Computed values

Within optB88-vdW, ordered PuSb0.5P0.5 (No. 123) (remark: doubtful: it includes the strain energy of another functional's geometry) is found to have a ΔE_mix vs. Fm-3m PuSb and Fm-3m PuP of 133.0 meV/atom.
Within r²SCAN, a (101) slab of Rb2TeO2F4 (No. 87) (15.3 Å thick film) is found to have a surface energy per unit area of 0.12 J/m2.
Ag2CdSnTeS2Se (No. 8) was studied in HSE06, where its median of the energy distribution of optical transitions equals 5.529 eV and its ΔE_mix vs. Cm Ag2CdSnS3Se and Cm Ag2CdSnTe3Se equals 15.76 meV/atom.
Within HSE06, a (100) slab of La2Ni4P3 (No. 119) (5.9 Å thick film) is found to have a work function of 3.77 eV.
Within HSE06, a vanadium substitutional on Si in X1-lanthanum oxyorthosilicate (1 out of 4) is found to have a length of lattice vector a of 9.359 angstrom, a b-axis length of 7.681 angstrom, a c-axis length of 6.988 angstrom, a mean dopant-site bond length (CN = 4) of 1.770 angstrom and a volumetric strain based on volume per atom of 1.240 %.
A (100) slab of Hf3NbCN2 (No. 107) (4.5 Å thick film) was studied in HSE06 (remark: doubtful), where its N(E) within ~0.2 eV of EF equals 0.346 states/eV per atom.
MgZn5STe2Se3 (No. 6) was studied in LDA (remark: doubtful: it includes the strain energy of another functional's geometry), where its formation energy equals -0.58 eV atom⁻¹.
RuCo5Cu2 (No. 187) was studied in HSE06 (remark: doubtful: the cells may be in different spin or electronic states, so their differences needn't come from the stated change), where its N(E) within ~0.4 eV of EF equals 0.448 states/eV per atom, its spin polarization around the Fermi energy equals -41.65 % and its maximum site-projected spin moment equals 2.162 μB.
Within PBEsol, a (0001) slab of lanthanum(III) selenide (No. 167) (13.0 Å thick film) is found to have a surface energy per unit area of 0.26 J/m2.
Within PBEsol, BaPtZnIn (R3m) is found to have a N(E) within ~0.4 eV of EF of 0.540 states/eV per atom.
Ge2PN3 (No. 4) was studied in r²SCAN, where its electron effective mass m* equals 0.57 mₑ.
Within HISS, FrCrSe2 (No. 166) is found to have an electron effective mass m* of 0.34 mₑ.
Within r²SCAN, Ga6NPAs4 (Cm) is found to have a length of lattice vector a of 16.64 angstrom, a b-axis length of 3.860 angstrom and a c-axis length of 7.736 angstrom.
Within HSE06, a (100) slab of V5Pd7 (No. 12) (12.2 Å thick film) (remark: doubtful: it includes the strain energy of another functional's geometry) is found to have a surface energy per unit area of 2.09 J/m2.
Within WC, Se_O in SrB2MnO6 (No. 148) (1 out of 24) is found to have a total spin magnetic moment of the cell of 12 μB and a maximum site-projected spin moment of 2.799 μB.
Within MS2, SrCaNH (No. 74) is found to have a formation energy of -0.75 eV atom⁻¹.
Ge substituting for Si in La3FeAl3Si2 (P31m) (1 in 6) was studied in r2SCAN-L, where its N(E) within ~0.4 eV of EF equals 0.540 states/eV per atom.
Within PBEsol, neutral Al_Ta in TaIrCoAl (No. 99) (32-atom host supercell, chemical potentials taken from the elemental phases) is found to have a defect formation enthalpy ΔHf of 0.15 eV.
Ni3Co4Al (No. 123) was studied in LDA, where its N(E) within ~0.4 eV of EF equals 1.232 states/eV per atom, its spin polarization around the Fermi energy equals -53.26 % and its maximum site-projected spin moment equals 1.451 μB.
Mn3Co3Ni4 (P4mm) was studied in PBEsol, where its length of lattice vector a equals 2.429 angstrom and its c-axis length equals 17.67 angstrom.
Within SOGGA, Bi_Se in PdSiS2Se (No. 12) (1 out of 6) is found to have a total spin magnetic moment of the cell of 0.999 μB and a maximum site-projected spin moment of 0.170 μB.
Within rev-vdW-DF2, a two-dimensional (2D) nanosheet of Nb2Sn3S6Se4 (No. 8) (N = 2 layers) (remark: doubtful) is found to have a VBM depth below vacuum of 5.68 eV.
Within r²SCAN, Se_P (site 2 of 5) in ordered In0.2Al0.8P (No. 8) (6.67% Se doping) is found to have a length of lattice vector a of 13.06 angstrom, a b-axis length of 3.941 angstrom, a c-axis length of 9.630 angstrom, a mean dopant-site bond length (CN = 4) of 2.542 angstrom and a volumetric strain based on volume per atom of 0.447 %.
A (001) slab of BaNCOI (No. 62) (11.8 Å thick film) was studied in TM (remark: doubtful: it includes the strain energy of another functional's geometry), where its surface energy per unit area equals 0.38 J/m2.